formula	symmetry	case	functional	remark	result
pentatungsten trisilicide	I4/mcm	geometry optimized at the r²SCAN level	PBEsol + Boltzmann transport with a constant mean free path	the same calculation in r2SCAN missed its lab check; a component's sign depends on the scattering that is assumed	ordinary weak-field Hall coefficient at 295 K (negative if electron-like) (field along a) -4.49 ×10⁻¹⁰ m³/C; ordinary weak-field Hall coefficient at 295 K (negative if electron-like) (field along c) -0.950 ×10⁻¹⁰ m³/C; ordinary weak-field Hall coefficient at 295 K (negative if electron-like) (averaged over directions) -3.31 ×10⁻¹⁰ m³/C
costibite cobalt antimony sulfide	-	r²SCAN geometry, a < b < c setting	DFT-PBEsol	it has a gap, or nearly one, in some functional, so may be no metal	ballistic conductance per area (across the (001) plane) 0.0878 ×10¹⁵ S/m²; ballistic conductance per area (across the (100) plane) 0.0927 ×10¹⁵ S/m²; ballistic conductance per area (across the (010) plane) 0.0644 ×10¹⁵ S/m²; ballistic conductance per area (across the (110) plane) 0.0878 ×10¹⁵ S/m²; ballistic conductance per area (across the (101) plane) 0.0914 ×10¹⁵ S/m²; ballistic conductance per area (across the (011) plane) 0.0729 ×10¹⁵ S/m²
beta-Si3N4	P63/m	Bi on Si's site, net spin 0 μB at charge -1 and 1 μB at charge -2	DFT-r2SCAN	it has rearranged away from the named sites	mass-weighted displacement ΔQ between the charge states (-1/-2) 2.94 amu^½ Å; largest displacement of an atom between the charge states (-1/-2) 0.18 Å
Mo(CO)₆ on θ = 0.5 ML O (threefold hollows, 2×1) on Mo(110)	-	molecular adsorbate, areal density 0.89 nm⁻²	r2SCAN+rVV10	at best metastable, as a reacted form is lower in r2SCAN+rVV10	shortest bond from adsorbate O to surface Mo 2.20 Å; shortest bond from adsorbate C to surface Mo 2.02 Å; largest change in Mo-C bond length on adsorption 0.251 Å; largest change in C-O bond length on adsorption 0.149 Å
alpha-Ga2O3	R-3c	P on O's site	DD-RSH-CAM	an unsure finite-size correction; the host's gap may be too wide; this method missed its lab check	transition level above valence band (+7/+5) 3.11 eV; transition level below conduction band (+7/+5) 2.79 eV
amorphous oxide with a metal composition of In:Ga:Zn = 1:1:4	-	Zn atom (bonded to 4 O; 3.43 Å from the defect) at an O vacancy (charge +2; the missing O was bonded to 2 In and 2 Zn; nearest metals Zn at 2.4 Å, In at 2.4 Å, In at 2.4 Å, Zn at 2.9 Å and Zn at 3.4 Å)	HSE06 on r2SCAN geometries	such values missed their lab check; a learned potential made the glass	quadrupole coupling C_Q of ⁶⁷Zn 7.1 MHz
bilayer of WSSe (Se-W-S from the bottom) on WSSe (S-W-Se from the bottom) in AbA CbC stacking	-	stacking notation starts at the bottom, capitals mark anions	DFT (LDA)	not checked against measurements	energy relative to AbA BaB stacking 41.75 meV per unit cell; interlayer spacing between the facing atomic planes 3.333 Å; interlayer shear mode of rigid layers 7.3 cm-1; interlayer breathing mode of rigid layers 22.2 cm-1
Cl-passivated Si(100)-2×1 with each dimer atom bonded to one Cl	-	reaction GeH4 → GeH3* + H* (opening one of the surface's Si-Si bonds), 1.18 nm² surface unit cell, gas-phase pressure of 10 Pa	transition-state theory on r2SCAN+rVV10	this method missed its lab check on sticking probabilities; an approximate top, which may be no true saddle; the product can fall back, so it assumes a further step that takes 1 s	log10 of the net rate per site in s⁻¹, ignoring competing reactions (150 °C) -21.9; log10 of the net rate per site in s⁻¹, ignoring competing reactions (250 °C) -17.4; log10 of the net rate per site in s⁻¹, ignoring competing reactions (350 °C) -15.3; log10 of the net rate per site in s⁻¹, ignoring competing reactions (450 °C) -14.7
gas-phase reaction Si(CH3)3(OCH3) + Si(OH)2(OSiH3)2 → Si(CH3)3(OSi(OH)(OSiH3)2) + CH3OH	-	second reactant: a molecular model of a geminal silanol; surface modeled: silica	PBE0-D3(BJ)//ωB97X-D3(BJ)	not checked against measurements	reaction enthalpy at 298 K -26.4 kJ/mol
gas-phase dissociative ionization e⁻ + AlMe2(iPr) → AlMe(iPr)⁺ + CH3 + 2 e⁻	-	-	CCSD(T)//ωB97X-D3(BJ)	not checked against measurements	thermochemical threshold energy at 0 K 9.59 eV
amorphous oxide of Ga and Zn in the atomic ratio 5:1	-	Ga atom (with a share of the trapped electrons; neighbours O at 1.91, 1.96 and 1.99 Å; nearest metal Ga at 2.80 Å; 1.75 Å from the defect) at an O vacancy (charge 0; the missing O was bonded to 2 Ga and 2 Zn; nearest metals Ga at 1.5 Å, Ga at 1.7 Å, Zn at 2.5 Å, Zn at 2.6 Å and Ga at 3.3 Å)	r2SCAN ΔSCF	not checked against measurements; a learned potential made the glass	core-level Ga 2p binding-energy shift (relative to its element's mean in the defect-free film) 0.04 eV
O-site N dopant in low-density a-InGaZnO₄ (5.24 g/cc)	-	O site, bond lengths before defect formation: 1.91 Å to Ga, 1.95 Å to Zn, 2.17 Å to In, εF at CBM, vs. ½N₂ and ½O₂	HISS	a learned potential made the glass; not checked against measurements, and a related check on crystals missed; one site in one model	formation energy (charge +1) 6.86 eV; formation energy (charge -1) 3.14 eV
H at an interstitial site in amorphous In-Ga-Zn oxide (In:Ga:Zn = 5:1:6 at. ratio)	-	mean over samples, EF = E_CBM, vs. ½H₂	DFT-r2SCAN	a learned potential made the glass; not checked against measurements	formation energy at the most stable site (charge +1) -1.35 eV; formation energy at the most stable site (charge -1, counting only the hydride at -1) 0.89 eV
As dangling bond (backed by one As, one Ga and one In) with added H near the interface of Al2O3 on As-terminated In0.5Ga0.5As(001)	-	depth 1.3 Å in In₀.₅Ga₀.₅As from interface 2, between its lower As-terminated (001) face and Al₂O₃	DFT-r2SCAN	one site in one model; a lower structure may be missing; not checked against measurements	binding energy (positive if bound) relative to interstitial H 9.1 Å into the In0.5Ga0.5As (Fermi level at the VBM of In0.5Ga0.5As) 1.08 eV; binding energy (positive if bound) relative to interstitial H 9.1 Å into the In0.5Ga0.5As (Fermi level at mid-gap of In0.5Ga0.5As) 1.08 eV; binding energy (positive if bound) relative to interstitial H 9.1 Å into the In0.5Ga0.5As (Fermi level at the CBM of In0.5Ga0.5As) 1.08 eV
the reaction SiBr3N(CH3)2* → SiBr2N(CH3)2* + Br* on Si-terminated hexagonal MoSi2(10-11)	-	-	rev-vdW-DF2	not checked against measurements; the surface itself rearranges	reaction energy (each species adsorbed separately) -1.40 eV
yttrium nickel silicide (YNi₄Si)	Cmmm	(011) surface on top, current in-plane and orthogonal to [100], single-crystal, purely diffuse surfaces, a the shorter of the a and b axes	r2SCAN + a Boltzmann size-effect model	not checked against measurements; its bulk resistivity comes from a calculation that missed its lab check	thin-film resistivity at 295 K (5 nm thick) 23.1 μΩ cm; thin-film resistivity at 295 K (10 nm thick) 17.7 μΩ cm; thin-film resistivity at 295 K (20 nm thick) 14.9 μΩ cm
sinoite (disilicon dinitride oxide)	-	Ce-for-Si substitution (Ce_Si)	DFT-r2SCAN	-	distance from the Ce atom to its nearest neighbour, O (charge +1) 2.00 Å; displacement of the Ce atom from the lattice site (charge +1) 1.07 Å; distance from the Ce atom to its nearest neighbour, O (charge 0) 2.06 Å; displacement of the Ce atom from the lattice site (charge 0) 0.73 Å; distance from the Ce atom to its nearest neighbour, O (charge -1) 2.14 Å; displacement of the Ce atom from the lattice site (charge -1) 0.86 Å
amorphous oxide with a metal composition of In:Ga:Zn = 1:1:2	-	O atom (bonded to 1 In, 1 Ga and 2 Zn; 2.74 Å from the defect) at interstitial H (charge -1; as a hydroxyl; nearest metals Ga at 2.3 Å, Zn at 2.4 Å, Zn at 2.5 Å, Zn at 2.5 Å and In at 3.1 Å)	LAK on r2SCAN geometries	such values missed their lab check; a learned potential made the glass; it may ionize in a larger cell; metals trap two of the electrons, and in HSE06 such forms are almost never as stable as charge +1	quadrupole coupling C_Q of ¹⁷O -2.12 MHz
ruthenium aluminide	Pm3̄m	step along [011] on the Al-ended (100) surface, stoichiometric step of single-layer height, not reconstructed, (3 1̄ 1) vicinal model, terrace width = 6.3 Å, energetically preferred edge termination (PBEsol, midpoint chemical potentials), lowest edge coordination number 6 at Al	r2SCAN+rVV10 on rescaled PBEsol geometries	this method missed its lab check	step formation energy per period 1511 meV; step formation energy per length 358.4 meV/Å
iridium	Fm3̄m	free-standing 1.35 nm thick (100) film, 7-layer slab	PBEsol on rescaled r2SCAN geometries	this method missed its lab check on elements' work functions	work function 5.71 eV
fluorinated wurtzite ZnO(10-10), with 11.9 F per nm²	-	ligand transfer F* + HCl → Cl* + HF, which hands Cl to a top Zn atom (originally bonded to 4 F and 1 O), 1.34 nm² cell	RPBE//r2SCAN+rVV10	not checked against measurements; the surface is metastable, as it has a lower form	adsorption energy before reaction (negative if bound) 0.26 eV; reaction energy (from the separated reactants to the separated products) -0.42 eV; reaction energy (from the separated reactants to the adsorbed products, before desorption) 0.16 eV
wurtzite aluminum nitride	-	O–H defect pair (O_N–Hᵢ), charge +1, spin 1/2, about Cs symmetry, nucleus: N with 4 Al at 1.87 to 1.90 Å, 2.33 Å from the atom with the most spin, mean of 2 alike	DFT-HSE06	this charge is never the stable one	principal ¹⁴N hyperfine value (smallest in size) 5.11 MHz; principal ¹⁴N hyperfine value (middle in size) 5.18 MHz; principal ¹⁴N hyperfine value (largest in size) 15.4 MHz; core-polarization part of the isotropic ¹⁴N hyperfine coupling -3.13 MHz
GaN:Er (25 cat%), layered hexagonal structure with the layers fixed flat	-	fully relaxed Ga₃₆Er₁₂N₄₈ supercell, one special quasi-random structure	r2SCAN+rVV10	-	effective coordination number of Ga 3.6; mean bond length of Ga 1.976 Å; effective coordination number of Er 4.7; mean bond length of Er 2.237 Å; effective coordination number of N 3.6; mean bond length of N 2.021 Å
atomic O adsorbed on Ru(0001) precovered with 9.8 O per nm²	-	1.02 nm² cell	rev-vdW-DF2	-	net Bader charge on the adsorbate -0.76 e; work function change on adsorption 0.16 eV; highest harmonic wavenumber of the adsorbate 572 cm-1